First-principles data

Task: estimate the r²SCAN+rVV10 shifted to the HSE06 gap result for Nb4OTe9I4 (C2/c, No. 15).
Answer: n∞ 3.19, high-frequency dielectric constant 10.2, refractive index at 589 nm 3.99, birefringence in the long-wavelength limit 0.313, birefringence at 589 nm 0.948 and absorption threshold for vertical transitions at α = 1 μm⁻¹ 1.29 eV

Q: What does r2SCAN give for In5Sn3 (P4/mmm, No. 123) (remark: elastically unstable)?
A: The stiffness coefficient c11 is 53.9 GPa, the stiffness coefficient c12 is 39.7 GPa, the stiffness coefficient c13 is 40.9 GPa, the stiffness coefficient c33 is 45.2 GPa, the stiffness coefficient c44 is 9.9 GPa and the stiffness coefficient c66 is -1.5 GPa.

Task: estimate the r²SCAN+rVV10 result for K8O3Br2 (C2/m).
Answer: formation energy from the elements -1.40 eV/atom

Q: What does r2SCAN give for CaHfPt (P4/nmm)?
A: The ε1 at 633 nm is 4.1 and the Im(ε) at 633 nm is 19.